First-principles data

hexagonal Ga2Yb [P6/mmm]
functional: DFT-r2SCAN
energy of formation: -0.63 eV/atom

rhombohedral Sc2PtKTe6 [R-3m]
functional: rev-vdW-DF2
energy of formation: -0.93 eV/atom

rhombohedral Ag4TeS7 [R3]
functional: DFT-PBEsol
energy of formation: -0.04 eV/atom

Ti3Mo2Zn [P-3m1]
functional: DFT-r2SCAN
energy of formation: -0.14 eV/atom

wurtzite-derived WZn3N4
functional: DFT-r2SCAN
energy of formation: -0.42 eV/atom

trigonal LiNaF2 [P3m1]
functional: r2SCAN+rVV10
energy of formation: -2.99 eV/atom

orthorhombic BiCa4Se2Br [Cmmm]
functional: r2SCAN+rVV10
energy of formation: -1.85 eV/atom

cubic Ta3GdH8 [Pm-3m]
functional: DFT-r2SCAN
energy of formation: -0.21 eV/atom

orthorhombic TcLuB4 [Pmma]
functional: DFT-r2SCAN
energy of formation: -0.44 eV/atom

tetragonal PaBaO2N [P4/mbm]
functional: DFT-r2SCAN
energy of formation: -2.98 eV/atom

rhombohedral TiBi2CaO6 [R3]
functional: DFT-HSE06
energy of formation: -2.13 eV/atom

rhombohedral AcTlTe2 [R3m]
functional: r2SCAN+rVV10
energy of formation: -1.29 eV/atom